Calculated properties

[EV93] KYSTe in R3m, no. 160: mean high-frequency relative permittivity = 5.483, isotropically averaged refractive index n(λ → ∞) = 2.341, birefringence Δn (ne − no) = -0.419
[r2SCAN] Sr4SnTe5 in I4/mmm, no. 139, uniaxial [001] strain of +1.5%, laterally clamped (remark: doubtful): mean high-frequency relative permittivity = 9.012, isotropically averaged refractive index n(λ → ∞) = 3.002
[r2SCAN] CsRb3Ca4As2Sb2 in I4mm, no. 107: mean high-frequency relative permittivity = 5.392, isotropically averaged refractive index n(λ → ∞) = 2.322
[SG4] FrLaO2 in P6_3/mmc, no. 194: mean high-frequency relative permittivity = 4.446, isotropically averaged refractive index n(λ → ∞) = 2.109, birefringence Δn (ne − no) = -0.071
[r2SCAN+D3(BJ)-ATM] Ba2LaTaSe6 in R-3, no. 148 (remark: doubtful): mean high-frequency relative permittivity = 8.860, isotropically averaged refractive index n(λ → ∞) = 2.977
[GAM] CsAuF6 in R-3, no. 148: mean high-frequency relative permittivity = 2.536, isotropically averaged refractive index n(λ → ∞) = 1.592, birefringence Δn (ne − no) = 0.008
[r2SCAN] Sc2SeS2 in Fdd2, no. 43 (remark: doubtful): mean high-frequency relative permittivity = 7.578, isotropically averaged refractive index n(λ → ∞) = 2.753
[PBEsol] NaInTe2 in P-3m1, no. 164 (remark: doubtful): mean high-frequency relative permittivity = 11.22, isotropically averaged refractive index n(λ → ∞) = 3.350